{"compound": "Zr2CN", "space_group": "#194", "system": "keeping the Nb2CN lattice", "method": "r2SCAN meta-GGA", "electronic DOS in a window of about ±0.2 eV centered on the Fermi energy [states/eV per atom]": 0.317}
{"compound": "ScIn2AlN4", "space_group": "#12", "method": "HSE06 hybrid DFT", "computed Eg^dir [eV]": 3.059}
{"compound": "CsLiPdO2", "space_group": "#12", "method": "HISS", "V/N [A^3/atom]": 18.3}
{"compound": "rubidium hexachloroplumbate", "space_group": "#164", "method": "mBEEF", "computed band gap Eg [eV]": 1.66}
{"compound": "MgYAu2Cd2", "space_group": "P-3m1", "system": "+0.5% biaxial strain in the (0001) plane", "method": "PET-MAD-S 1.6 (machine-learned potential)", "lowest zone-center optical phonon frequency (negative if imaginary) [cm-1]": 45.40}
{"compound": "VRh3", "space_group": "Pm-3m", "method": "DFT (PBEsol)", "remark": "without LO-TO splitting", "ω_max(Γ) [cm-1]": 234}
{"compound": "Ti6O", "space_group": "#162", "system": "(11-20) biaxial strain, ε = -1%", "method": "SevenNet-l3i5 (machine-learned potential)", "lowest zone-center optical phonon frequency (negative if imaginary) [cm-1]": 129.8}
{"compound": "Ti2V3S4Se6", "space_group": "P3m1", "system": "on the lattice of Ti2Sn3S4Se6", "method": "HSE03", "magnetic moment per atom [μB/atom]": 0.20}